Within PBEsol on HSE06 geometries, the (Lu_Hf–Si_Hf) defect complex in m-hafnium(IV) oxide (charge 0, spin 1/2, about C1 symmetry, nucleus: Lu with 7 O at 2.13 to 2.85 Å, part of the defect, 4.64 Å from the atom with the most spin) (remark: a lower, rearranged state exists; the isotropic part lacks core polarization) is found to have an isotropic ¹⁷⁵Lu hyperfine coupling a of 11.7 MHz and an anisotropic ¹⁷⁵Lu hyperfine constant b (A∥ = a + 2b) of 3.75 MHz.